{"compound": "free-standing Hf₀.₅Zr₀.₅O₂ slab (parent phase: monoclinic P21/c, orientation: (110), cation layers: 8)", "system": "layered Hf/Zr ordering, 3 adsorbed HF per face, 38 Å² surface cell", "method": "LDA on r2SCAN+rVV10 geometries", "remark": "not checked against measurements; sensitive to the arrangement of H", "unsigned vacuum potential jump ΔV_vac between opposite faces [eV]": 0.10}